Calculated properties

r2SCAN predicts that GaZn3Au (space group #4) has a real part of the dielectric function at 633 nm of -21 and an imaginary part of the dielectric constant at a wavelength of 633 nm of 32. r2SCAN predicts that In3Mg2Li (space group #65) has a real part of the dielectric function at 633 nm of -16 and an imaginary part of the dielectric constant at a wavelength of 633 nm of 17. r2SCAN predicts that NbFe9Al2 (space group P4/mmm) has a real part of the dielectric function at 633 nm of -4.1 and an imaginary part of the dielectric constant at a wavelength of 633 nm of 33. r2SCAN gives Sn2CuMgP4 (space group #82) a real part of the dielectric function at 633 nm of 10 and an imaginary part of the dielectric constant at a wavelength of 633 nm of 1.7. r2SCAN gives InCoAs (space group #31) a real part of the dielectric function at 633 nm of 11 and an imaginary part of the dielectric constant at a wavelength of 633 nm of 26. r2SCAN predicts that In3ZnMg4Ba2 (space group #115) has a real part of the dielectric function at 633 nm of -1.6 and an imaginary part of the dielectric constant at a wavelength of 633 nm of 13. r2SCAN predicts that Pt2TiHf3N (space group #71) has a real part of the dielectric function at 633 nm of 2.0 and an imaginary part of the dielectric constant at a wavelength of 633 nm of 20. r2SCAN gives GaCuRhHf (space group #216) a real part of the dielectric function at 633 nm of 0.93 and an imaginary part of the dielectric constant at a wavelength of 633 nm of 12. r2SCAN predicts that Ga3RhCo2Zr3 (space group #189) has a real part of the dielectric function at 633 nm of 14 and an imaginary part of the dielectric constant at a wavelength of 633 nm of 28. r2SCAN+rVV10 predicts that YBiTe (space group P4/nmm) has a real part of the dielectric function at 633 nm of 4.7 and an imaginary part of the dielectric constant at a wavelength of 633 nm of 5.7. r2SCAN gives MoTa (space group #65) a real part of the dielectric function at 633 nm of -2.8 and an imaginary part of the dielectric constant at a wavelength of 633 nm of 25. r2SCAN gives Sn12Au4La (space group #204) a real part of the dielectric function at 633 nm of -11 and an imaginary part of the dielectric constant at a wavelength of 633 nm of 39.